## ZnAl2SnO6 in R3
PBEsol results
remark: without LO-TO splitting
maximum zone-center phonon frequency (no LO-TO splitting): 682 cm-1